Q: What does SevenNet-0 (machine-learned potential) give for tetragonal Ge1 Lu1 O8 Si1 Ta1 in #119?
A: The G$_H$ is 78.53 GPa, the Young's modulus E in the Hill approximation is 207.4 GPa, the stiffness matrix element C11 is 345.9 GPa, the stiffness matrix element C12 is 66.45 GPa, the stiffness matrix element C13 is 125.9 GPa and the stiffness matrix element C33 is 430.2 GPa.

Q: What does PBE give for VHI in P63/mmc (at 8 GPa)?
A: The volume strain ε$_V$ is -14.58 %.

Task: estimate the PBE+U result for orthorhombic Au1 Cr1 F8 K2 in #71.
Answer: lattice constant a 5.389 Å, unit-cell parameter b 6.404 Å and length of lattice vector c 11.85 Å

Q: What does PBEsol give for rhombohedral Cd1 N2 V1 in #166 (on the lattice of MnVN2)?
A: The net magnetization is 0.24 Bohr magnetons per atom.

Task: estimate the PBEsol result for orthorhombic Cd3 Ga8 in #71 (remark: doubtful: it relaxed to a cell whose proportions differ from the given one's by over 8%).
Answer: DOS near E$_F$ (about ±0.4 eV) 0.359 states/eV per atom

Task: estimate the PBEsol result for rhombohedral Ge1 Mn1 Se1 Te1 in #160 (remark: not the ground state).
Answer: formation energy -0.11 eV atom⁻¹

Q: What does PBE give for orthorhombic Li4 O1 S3 Zr1 in #36 (+1.6% uniaxial strain along [100])?
A: The maximum first-shell bond length around oxygen is 2.136 Å and the mean ε$_{trans}$ is -0.400 %.

Q: What does SevenNet-0 (machine-learned potential) give for K2SnCSiO7 in P21/m?
A: The incompressibility is 45 GPa.